{"formula": "Zr on Si's site near the interface of orthorhombic Hf0.5Zr0.5O2(100) on amorphous SiO2", "case": "5.9 Å into the amorphous SiO2 from interface 1, at a site bonded to 4 O", "xc": "TASK", "remark": "one site in one model; shallow levels aren't counted", "stable charge across the gap of orthorhombic Hf0.5Zr0.5O2 [e]": 0.00}